amorphous ternary oxide containing indium and zinc in a mole ratio of 2 to 1, In atom (with a share of the trapped electrons; neighbours O at 2.13, 2.17 and 2.25 Å; nearest metal Zn at 2.65 Å; 4.25 Å from the defect) at interstitial H (charge -1; as a hydroxyl; nearest metals Zn at 2.4 Å, Zn at 2.5 Å, Zn at 2.5 Å, Zn at 2.6 Å and In at 3.0 Å)
functional: LAK on r2SCAN geometries
remark: such values missed their lab check, which had only other elements; a learned potential made the glass; it may ionize in a larger cell; metals trap two of the electrons, and in HSE06 such forms are almost never as stable as charge +1; the sign means little, as η is near 1
¹¹⁵In nuclear quadrupole coupling constant (C_Q): 273 MHz
EFG asymmetry parameter η: 0.96

second intermediate in the aqueous cleavage of the Si-N bond of Si(NH2)F2-NHSiH3 (a cluster model of silicon nitride) by OH⁻ with N(CH3)4⁺, 3 further explicit waters, etchant at 1 mol/L, its parts already together, associative path; at this point: adduct
functional: B3LYP-D4/C-PCM
distance between the central Si and the leaving N: 2.046 Å
silicon–oxygen distance in the new bond: 1.643 Å
angle between the newly bound group and the leaving group at the reaction center: 89 degrees

α-cristobalite SiO2(101) with 4.9 single silanols per nm², O atom (in C5H5FeO3; bonded to O and C; one of 2 alike) of the adsorbed product of the step O-Fe(C5H5)* + O3 → O-Fe(C5H5O3)* (earlier: FeCp2 binds at O-H and loses Cp as CpH), coverage 0.61 per nm²
functional: r2SCAN on r2SCAN+rVV10 geometries
remark: the product may have lower forms; less sure, as electrons probably drifted into a level that the hole pulls down
Bader charge on core-ionised O, counting the hole's positive charge: -0.29 e
change in adsorbate Bader electron population from the ground state to the core-hole state (overestimates electron transfer): 0.12

an extra Mo atom in amorphous Sc2O3, charge 0, mean over cells' lowest sites
functional: r2SCAN+rVV10 on r2SCAN geometries
remark: not checked against measurements; a learned potential made the glass
solution energy referenced to bulk Mo: 3.73 eV
solution energy (atomic Mo reference): -2.26 eV

ordered In0.25Al0.75As [P-43m], silicon replacing indium, ordered phase of the alloy
functional: HSE06
closest silicon–arsenic distance, charge state +1: 2.40 Å
silicon displacement from the lattice site in the +1 charge state: 0.02 Å
closest silicon–arsenic distance, charge state -1: 2.41 Å
silicon displacement from the lattice site in the -1 charge state: 1.36 Å

surface reaction Si2H6_ad → SiH3SiH2_ad + H_ad on Si-terminated TaSi2(10-12) in the presence of 9.2 coadsorbed Cl per nm², slab cell with a surface area of 1.53 nm²
functional: r2SCAN+rVV10//rev-vdW-DF2
remark: the same calculation in rev-vdW-DF2 missed its lab check on clean surfaces' barriers; the layer has a lower arrangement that the search missed; the surface itself rearranges; counts from the reactant's rearranged layer; the top may be too high, as its layer is in a higher form than the reactant's; may include a further rebuilding of the surface; the layer is metastable; no saddle was found on the path; it binds differently on the clean surface; the clean surface's value is doubtful
E_max(covered) − E_max(clean) along the proposed path, each referenced to the gas: 2.68 eV

a-InGaZnO (In:Ga:Zn = 10:1:1), Ga atom (with a share of the trapped electrons; neighbours O at 1.91, 1.92 and 1.96 Å; nearest metal In at 2.80 Å; 1.59 Å from the defect) at an O vacancy with one H 3.3 Å away (charge -1; as H on metal; the missing O was bonded to 2 Ga and 1 Zn; the metals nearest to the vacant site are Ga at 1.6 Å, In at 2.0 Å, Ga at 2.2 Å, Zn at 3.3 Å and In at 3.7 Å)
functional: r²SCAN
remark: not checked against measurements; a learned potential made the glass; it may ionize in a larger cell; metals trap two of the electrons, and in HSE06 such forms are almost never as stable as charge +1; includes a lasting rearrangement of the glass; without the cell's charged background, about 0.2 eV higher per unit of positive charge; with the core hole its sign may differ
initial-state Ga 1s core-level shift (CLS) from the mean Ga binding energy in the defect-free film: 0.05 eV
defect-induced initial-state shift in the Ga 1s binding energy of the same atom: 0.12 eV

GaSb (F-43m) with Te on 1.56% of the Sb sites (2.7×10²⁰ cm⁻³), periodic array of neutral dopants, at the undoped r2SCAN+rVV10 lattice, no spin-orbit coupling
functional: r²SCAN
remark: not checked against measurements
VBM shift upon doping, with host-core alignment: -0.033 eV
unfolded spectral weight of the valence band maximum: 99 %
tellurium character of the valence band edge: 0.7 %
CBM energy of the doped crystal relative to the pristine CBM, after alignment at the host cores: -0.060 eV
spectral weight retained by the conduction band edge: 89 %
Te character at the bottom of the conduction band: 1.8 %

wurtzite AlN [P6_3mc], aluminum vacancy defect adjacent to gallium replacing aluminum, charge -2, spin 1/2, about Cs symmetry, nucleus: N with 3 Al at 1.79 to 1.80 Å, 3.48 Å from the atom with the most spin, mean of 2 alike
functional: HSE06
isotropic part of the nitrogen-14 hyperfine tensor: 2.03 MHz
axial part b of the ¹⁴N hyperfine interaction (A∥ = a_iso + 2b): 1.48 MHz
quadrupolar coupling constant C_Q for nitrogen-14: -0.53 MHz
EFG asymmetry parameter η: 0.40
N↑ − N↓ in the atom's Voronoi cell: 0.027 electrons
net s-electron spin within the atom's projector augmented-wave sphere: 0.001 electrons

(10-10) face of beta-Si3N4 carrying 4.5 NH2 and 4.5 NH groups per square nanometer, etch step (*N)SiF3 + HF(g) → *NH + SiF4(g) (HF breaking the last Si-N back bond; once the site has reacted with 2 HF; the site also has a dative bond to *NH2), A_cell = 1.32 nm²
functional: transition-state theory on rev-vdW-DF2//r2SCAN+rVV10
remark: r2SCAN+rVV10 missed its lab check on barriers
log10 of the rate of passage through the TS in s⁻¹ per free site from the gas-phase reactant at 1 Torr and 250 °C: -1.1
log10 of the rate of passage through the TS in s⁻¹ per free site from the gas-phase reactant at 1 Torr and 600 °C: 0.2
log10 of the rate constant in s⁻¹ for reaction from the adsorbed state at 25 °C: -6.2
log10 of the rate constant in s⁻¹ for reaction from the adsorbed state at 250 °C: 1.8
log10 of the rate constant in s⁻¹ for reaction from the adsorbed state at 600 °C: 6.0

HfO2 with the monoclinic P21/c structure and dual cation substitution by La (6.25%) and Nb (6.25%), ε_xx = ε_yy = +2% referred to the polar phase's (001) plane, this phase's own lowest-energy orientation, one SQS realization, Hf28La2Nb2O64
functional: HSE06 on r2SCAN+rVV10 geometries
remark: not checked against measurements
top of the occupied states relative to that of the polar orthorhombic Pca2_1 film, anion-aligned: 0.07 eV
CBO with respect to the polar Pca21 film, aligned at the anions: -0.07 eV

individual Na atom on an uncovered InAs(110) substrate
functional: transition-state theory on r2SCAN+rVV10
remark: this method missed its lab check on barriers
adatom hop rate per path along the second-easiest diffusion direction at 25 °C: 130 s⁻¹
adatom hop rate per path along the second-easiest diffusion direction at 100 °C: 16000 s⁻¹
adatom hop rate per path along the second-easiest diffusion direction at 250 °C: 3.8e+06 s⁻¹
adatom hop rate per path along the second-easiest diffusion direction at 400 °C: 7.9e+07 s⁻¹